Calculated properties

hybrid DFT (HSE06) gives trigonal ordered Sn0.75Si0.25O2 (space group P3m1, No. 156) (remark: doubtful: the cell and its end members may not have kept one structure) a ΔE_mix vs. P63/mmc SiO2 and P63/mmc SnO2 of 45.80 meV atom⁻¹.